First-principles data

Bi₅Ga₂O₁₂ (C2/m) / DFT (r2SCAN) (remark: the magnetic order is undecided) / total magnetic moment per atom: 0.05 Bohr magnetons per atom
BaCuS₃Y (Cmcm) / DFT (r2SCAN) / total magnetic moment per atom: 0.00 Bohr magnetons per atom
CPd₃ (R3̄c) / DFT (r2SCAN) / total magnetic moment per atom: 0.00 Bohr magnetons per atom
Ag₃F₆Pb (R3̄) / DFT (r2SCAN) / total magnetic moment per atom: 0.00 Bohr magnetons per atom
Ba₂N (R3̄m) / DFT (r2SCAN) / total magnetic moment per atom: 0.00 Bohr magnetons per atom
BiClO₂Pb (Cmcm) / r2SCAN+rVV10 / total magnetic moment per atom: 0.00 Bohr magnetons per atom
CsHg₂S₄Tl (I222) / hybrid DFT (HSE06) / total magnetic moment per atom: 0.00 Bohr magnetons per atom
Pr₂Sb₄Zn (P4̄m2) / DFT (r2SCAN) (remark: 4f moments left out) / total magnetic moment per atom: 0.00 Bohr magnetons per atom
BaLa₃Te₄ (R3̄m) / r2SCAN+rVV10 / total magnetic moment per atom: 0.00 Bohr magnetons per atom
Cd6MnO8 (Fm-3m) / DFT (r2SCAN) / total magnetic moment per atom: 0.00 Bohr magnetons per atom
AlAsCdSe (Pmm2) / r2SCAN+rVV10 / total magnetic moment per atom: 0.00 Bohr magnetons per atom
Al₂GeN₄Zn (I4̄2m) / hybrid DFT (HSE06) / total magnetic moment per atom: 0.00 Bohr magnetons per atom
AgCa₂O₆Ta (P2₁/m) / DFT (r2SCAN) / total magnetic moment per atom: 0.00 Bohr magnetons per atom
ordered MgSiAs₀.₅P₁.₅ (C2) / r2SCANh / total magnetic moment per atom: 0.00 Bohr magnetons per atom
Co₃Ga₄Mn (P4/mmm) / DFT (r2SCAN) / total magnetic moment per atom: 0.27 Bohr magnetons per atom
Bi₂Fe (I4/mcm) / DFT (r2SCAN) / total magnetic moment per atom: 0.00 Bohr magnetons per atom
AsO₅Ta (Pnma) / hybrid DFT (HSE06) / total magnetic moment per atom: 0.00 Bohr magnetons per atom
Mo₃Ti₅ (Pmm2) / DFT (r2SCAN) / total magnetic moment per atom: 0.00 Bohr magnetons per atom
GeS₃Si (C2/m) / r2SCAN+rVV10 / total magnetic moment per atom: 0.00 Bohr magnetons per atom
As₂O₇SrZn (P2₁/c) / DFT (r2SCAN) / total magnetic moment per atom: 0.00 Bohr magnetons per atom
C₅Ca₄Co₃ (P1̄) / DFT (r2SCAN) / total magnetic moment per atom: 0.00 Bohr magnetons per atom
Co₃Ta (R3̄m) / DFT (r2SCAN) / total magnetic moment per atom: 0.47 Bohr magnetons per atom
IInO₆Sr (P3̄1c) / DFT (r2SCAN) / total magnetic moment per atom: 0.00 Bohr magnetons per atom
Ag₂BeSnTe₄ (I4̄2m) / r2SCAN+rVV10 / total magnetic moment per atom: 0.00 Bohr magnetons per atom